Task: estimate the r2SCAN's bands fitted to HSE06's (with spin-orbit coupling) result for MgAgLuTe₃ (space group P6₃mc, #186) (temperature: 600, bands: hse06, carriers: electrons, doping: 19).
Answer: Eg used (HSE06+SOC) 1.72 eV

Q: What does r2SCAN+rVV10 give for Hg₂TeI₂ (space group P2₁2₁2₁, #19)?
A: The shear modulus G is 5 GPa and the Young's modulus E is 13 GPa.

Q: What does r²SCAN give for Sc₂YO₄ (space group Cmcm, #63)?
A: The line resistivity at 8 nm linewidth and 300 K (square cross-section, r2SCAN with any spin-orbit coupling correction) is 36.1 μΩ·cm, the τ_Drude(300 K) is 10.6 fs, the phonon contribution to the resistivity at 77 K from Ziman's formula with the r2SCAN functional and any spin-orbit coupling (SOC) correction is 4.41 μΩ·cm, the ħω_p (r²SCAN) is 2.85 eV, the temperature coefficient of the phonon-limited resistivity at 300 K (r2SCAN, with any spin-orbit correction) is 0.440 % per K and the ρ_max/ρ_min over directions (r2SCAN, SOC-corrected where applicable) is 7.23.

Q: What does r²SCAN give for GaCu₃₂Li₁₆Ge₃Si₁₂ (space group Im3̄m, #229)?
A: The bulk modulus is 113 GPa.

Q: What does r2SCAN+rVV10 give for the NOB₂F₇ (101̄) surface (space group P2₁, #4)?
A: The E_vac − E_VBM is 10.11 eV.

Task: estimate the r2SCAN+U result for BaCuF4 (space group I4/mcm).
Answer: E_form -3.04 eV per atom

Task: estimate the r²SCAN result for the Cu₆CaO₈ (111) surface (space group Fm3̄m, #225).
Answer: specific surface energy 0.67 J m⁻²

Task: estimate the r2SCAN, with independent particles result for NiReB (space group Pnma, #62).
Answer: thin-film extinction coefficient (k) at λ = 365 nm 2.33 and refractive index n of the film at 365 nm 2.71